DFT results

We ran PBE on YBi2O4Cl (P4/mmm) (+0.75% uniaxial strain along [001]) and found that its conduction-band effective mass is 0.28 m_e. When TiSiC2 (P3m1) is calculated with PBE, the heat of formation is -0.1 eV per atom. When orthorhombic PbZrBa2O6 (No. 47) (on the lattice of Ba2ZrTiO6) is calculated with PBE, the computed Eg (direct) is 1.442 eV. We ran PBEsol on Ta3FeS6 (P6322) (-0.5% uniaxial strain along [0001]) and found that its cell parameter a is 5.667 Å, its length of lattice vector c is 11.38 Å, its volumetric mass density is 8.303 g cm⁻³, its mean distance to the closest neighbouring atom is 2.319 Å, its shortest Ta–X distance (X in the first shell) is 2.440 Å and its largest Ta–ligand distance in the first coordination shell is 2.475 Å. In experiments on unstrained Ta3FeS6 (ordered 2s-NbS2 superstructure, P6322), a = 5.739, c = 12.289 Å (X-ray powder diffraction).